{"compound": "Li2AuCl3", "space_group": "P-3m1", "method": "DFT-PBEsol", "mean electron mass [m_e]": 0.46}
{"compound": "HfSiC₂", "space_group": "R3m", "method": "rSCAN", "remark": "doubtful", "mean electron mass [m_e]": 0.60}
{"compound": "tetragonal BaTiO3", "space_group": "P4mm", "system": "+0.5% uniaxial strain along [100]", "experimental value": "unstrained BaTiO3 (P4mm): electron mass = 6.5 m_e", "method": "DFT-r2SCAN", "mean electron mass [m_e]": 0.67}
{"compound": "HfGeO₄", "space_group": "Cmmm", "method": "DFT-PBE", "mean electron mass [m_e]": 0.34}
{"compound": "GeSnS₂Se₂", "system": "two-dimensional (2D) nanosheet, ε = +2.4% along the shortest lattice translation, zero transverse strain", "method": "GLLB-SC", "mean electron mass [m_e]": 0.37}
{"compound": "MgZnGe2O4", "space_group": "Cm", "method": "DFT-r2SCAN", "remark": "doubtful", "mean electron mass [m_e]": 0.79}
{"compound": "Zr₃Cl₄F₂", "system": "two-dimensional (2D) nanosheet, -0.75% in-plane uniaxial strain perpendicular to the shortest lattice vector", "method": "PW91", "remark": "doubtful", "mean electron mass [m_e]": 1.05}
{"compound": "Sr₃HfZr₂O₉", "space_group": "P4/mmm", "method": "DFT-PBE", "mean electron mass [m_e]": 0.52}
{"compound": "Al₅P₂As₃", "space_group": "R3m", "system": "biaxially strained by -0.5% in the (0001) plane", "method": "PBE+D3(BJ)", "mean electron mass [m_e]": 0.34}
{"compound": "β-Si₃N₄", "space_group": "P6₃/m", "experimental value": "Si3N4 (amorphous): electron mass = 0.5 m_e (film, approximate value)", "method": "DFT-PBE", "mean electron mass [m_e]": 0.50}
{"compound": "cubic perovskite CsCaF₃", "method": "RPBE+D3", "mean electron mass [m_e]": 0.46}
{"compound": "NaLaHf₂O₆", "space_group": "I4̄2m", "system": "under biaxial strain of +2% in the (110) plane, other dimensions fixed", "method": "DFT-r2SCAN", "mean electron mass [m_e]": 1.45}
{"compound": "LaTiNO₂", "space_group": "Pmma", "system": "pressurized to 10 GPa", "method": "DFT (LDA)", "mean electron mass [m_e]": 0.45}
{"compound": "Rb₂Ca₂Cl₅Br", "space_group": "Cmmm", "system": "cell parameters taken from Cs₂Ca₂Cl₅Br", "method": "RPBE", "mean electron mass [m_e]": 0.43}
{"compound": "GaAl₂Sb₃", "space_group": "I4̄m2", "method": "DFT-PBE", "mean electron mass [m_e]": 0.05}
{"compound": "Sn₂GeSe₆", "space_group": "P3̄1m", "method": "PBEsol+D3", "mean electron mass [m_e]": 0.30}
{"compound": "InGaPAs", "space_group": "Cm", "system": "biaxially strained by -1.5% in the (001) plane", "method": "DFT-PBE", "remark": "doubtful: the gap is so narrow that the bands may be inverted", "mean electron mass [m_e]": 0.03}
{"compound": "InGaB₂N₄", "space_group": "Pm", "method": "DFT-PBEsol", "mean electron mass [m_e]": 0.26}
{"compound": "double perovskite MgLa₂TiO₆", "system": "+1.5% [010]/[100] shear strain", "method": "DFT-PBEsol", "mean electron mass [m_e]": 2.01}
{"compound": "Al3PN2", "space_group": "Cmc21", "method": "DFT-PBEsol", "mean electron mass [m_e]": 0.38}
{"compound": "CsLuHf₂O₆", "space_group": "Pmm2", "method": "DFT-PBE", "mean electron mass [m_e]": 0.48}
{"compound": "MgSiO₃", "space_group": "R3c", "method": "DFT-PBE", "mean electron mass [m_e]": 0.43}
{"compound": "Cd₂Sc₂InGaO₈", "space_group": "C2/m", "method": "rev-vdW-DF2", "mean electron mass [m_e]": 0.25}
{"compound": "BiSbSe₂Br₂", "space_group": "P2₁/m", "method": "PBE+D3(BJ)", "mean electron mass [m_e]": 0.30}